First-principles data

Q: What does DFT (LDA) give for CoNi3Au2Cu2N2 (Fmmm)?
A: The density of states within about 0.4 eV of the Fermi level is 0.739 states/eV per atom, the spin polarisation near the Fermi level is -26.06 % and the largest spin moment on one atom is 0.994 μB.

Q: What does DFT-PBEsol give for hexagonal Ba₄IrCuZn₂ (P-6m2, #187)?
A: The energy of formation is -0.18 eV per atom.

Q: What does r2SCAN+D3(BJ) give for monoclinic MoReS₄ (Cm, #8)?
A: The lattice constant a is 15.37 Å, the lattice constant b is 3.098 Å, the lattice constant c is 11.34 Å, the density is 6.364 g/cm³, the mean distance to the nearest neighbour is 2.370 Å and the β of the conventional cell is 127.5 °.

Q: What does vdW-DF-cx give for tetragonal Ti₂Au₂AlTl (P-4m2, #115)?
A: The computed band gap is 0.49 eV.

Task: estimate the DFT (r2SCAN) result for the (100) facet of tetragonal V₅Ru₂Fe (I4/mmm, #139) (film thickness 8.3 Å).
Answer: mean distance to the nearest neighbour 2.447 Å, distance between the film's outermost nuclei 6.251 Å and shortest distance between two atoms 2.334 Å

Task: estimate the hybrid DFT (HSE06) result for a (110)-oriented film of Y₃ScIn₄ (roughly 10 Å in thickness, outermost In sites occupied by Zn).
Answer: density of states within about 0.2 eV of the Fermi level 0.822 states/eV per atom

Task: estimate the PBEsol+D3 result for a neutral In vacancy (site 1 of 3) in In3AlAs2Sb2 (P1) (32-atom cell) (remark: doubtful).
Answer: net spin moment of the cell 0.000 μB and largest spin moment on one atom 0.000 μB

Q: What does r2SCAN+SOC give for Zr substituting for Sc (site 2 of 3) in Sc3HfC2Sb2 (P3m1) (1 in 12)?
A: The density of states within about 0.4 eV of the Fermi level is 0.443 states/eV per atom.

Q: What does OFR2 give for RhPt3Zn4 (P4/mmm)?
A: The density of states within about 0.4 eV of the Fermi level is 0.259 states/eV per atom.

Q: What does vdW-DF3-opt1 give for a Ge_Al center in cubic ordered Zr₃In₀.₅Al₀.₅ (Pm-3, #200) (substituted fraction x = 1/4)?
A: The density of states within about 0.4 eV of the Fermi level is 1.125 states/eV per atom.

Task: estimate the hybrid DFT (HSE06) result for Au substituting for Y in rock-salt YN (Fm-3m) (1 in 16) (remark: doubtful: it includes the strain energy of another functional's geometry).
Answer: substitution energy 8.08 eV

Q: What does hybrid DFT (HSE06) give for a (100) film of SrMgAg5 (about 7 Å thick)?
A: The computed band gap is 0.00 eV.

Q: What does PBEsol+SOC give for a neutral V_W center in tetragonal FrLiWO₄ (I-4, #82) (cell size N_atoms = 28) (remark: doubtful: the cell's symmetry or starting geometry may have kept it from a lower structure)?
A: The net spin moment of the cell is 5.998 μB and the largest spin moment on one atom is 1.218 μB.

Task: estimate the DFT-PBEsol result for the (100) facet of tetragonal SmAu₂Si₂ (I4/mmm, #139) (film thickness 4.3 Å).
Answer: density of states within about 0.2 eV of the Fermi level 2.592 states/eV per atom, spin polarisation near the Fermi level 76.76 % and largest spin moment on one atom 5.676 μB

Task: estimate the r2SCAN+D3(BJ)-ATM result for rhombohedral FrOsF₆ (R-3, #148) (remark: doubtful: it includes the strain energy of another functional's geometry).
Answer: energy of formation -2.42 eV per atom

Task: estimate the DFT-PBEsol result for an O_C center in 211 MAX phase Nb₂AlC (substituted fraction x = 1/8).
Answer: substitution energy -1.49 eV

Q: What does HISS give for the (001) facet of LiScSi₂O₆ pyroxene (C2/c, #15) (film thickness 10.1 Å)?
A: The ionization potential is 7.60 eV.

Q: What does DFT-PBEsol give for monoclinic La₄Zn₄AlIn₃ (Pm, #6)?
A: The bulk modulus is 58 GPa.

Q: What does DFT (r2SCAN) give for a neutral S interstitial in Cs2Cd2SPo2 (C2/m) (28-atom cell, from the pure elements)?
A: The defect formation energy is 0.52 eV.

Q: What does DFT-PBEsol give for the (110) surface of BaYPt2 (P4/mmm) (10.1 Å film)?
A: The computed band gap is 0.00 eV.

Q: What does TASK give for a Hg_Al center (site 2 of 4) in kyanite (Al₂SiO₅) (substituted fraction x = 1/8)?
A: The net spin moment of the cell is 0.997 μB and the largest spin moment on one atom is 0.288 μB.

Q: What does DFT-PBEsol give for trigonal Sc₂MnCo₃ (P-3m1, #164)?
A: The lattice constant a is 4.217 Å, the lattice constant c is 5.183 Å, the density is 6.692 g/cm³, the mean distance to the nearest neighbour is 2.513 Å and the mean distance from Mn to its 8 nearest neighbours is 2.575 Å.

Task: estimate the PET-OMat-S (machine-learned potential) result for the (010) surface of Ca2NiCuSn4 (Amm2) (8.7 Å film).
Answer: surface energy 0.59 J/m²

Task: estimate the DFT-PBEsol result for monoclinic Sr₂In₃Bi₂ (C2/m, #12).
Answer: volume 31.1 Å³ per atom

Q: What does hybrid DFT (HSE06) give for an atomically thin sheet of trigonal Mn₂Ga₂Se₅ (P-3m1, #164) (1-layer-thick film) (remark: not the ground state)?
A: The largest spin moment on one atom is 4.596 μB.

Task: estimate the DFT (r2SCAN) result for a neutral V_Fr center in cubic Fr₂PdBr₆ (Fm-3m, #225) (cell size N_atoms = 36).
Answer: largest spin moment on one atom 0.041 μB

Task: estimate the MACE-MPA-0+D3(BJ) (machine-learned potential) result for an atomically thin sheet of trigonal Hf₂ZrS₃Se₃ (P31m, #157) (1-layer-thick film).
Answer: energy of formation -1.42 eV per atom

Task: estimate the DFT-PBEsol result for a neutral V_N center in hexagonal ZrMo₂N₃ (P6₃/mcm, #193) (36-atom supercell, referenced to the pure elements).
Answer: defect formation energy 2.89 eV

Task: estimate the DFT (LDA) result for an O_N center in orthorhombic InGaNAs (Pmc2₁, #26) (substituted fraction x = 1/8).
Answer: computed gap between filled and empty levels 0.000 eV

Q: What does vdW-DF2 give for a Mg_Zn center in tetragonal Ba₄AgZn (P4/mmm, #123) (substituted fraction x = 1/4) (remark: doubtful: it includes the strain energy of another functional's geometry)?
A: The substitution energy is 0.68 eV.

Task: estimate the AM05 result for a neutral V_O center (site 3 of 4) in triclinic CuZn₂P₂O₈ (P-1, #2) (cell size N_atoms = 26).
Answer: net spin moment of the cell 0.000 μB and largest spin moment on one atom 0.467 μB

Task: estimate the hybrid DFT (HSE06) result for Ga substituting for Al in Al2BiSbO8 (Cmmm) (1 in 4).
Answer: computed gap between filled and empty levels 1.984 eV